Crystal & Case & Functional & Remark & pre-reaction adsorption energy (negative = favorable) [eV] & ΔE_rxn (separated reactants → separated products, best site found) [eV] \\
\hline
α-quartz SiO2(10-10) with 7.6 vicinal silanols per nm² & etch step (*O)SiF3 + HF(g) → *OH + SiF4(g) (HF breaking the last Si-O back bond, with a neighbouring group of the surface as the proton's relay; once the site has reacted with 2 HF), 1.31 nm² cell & RPBE//r2SCAN+rVV10 & not checked against measurements & -0.17 & -0.85 \\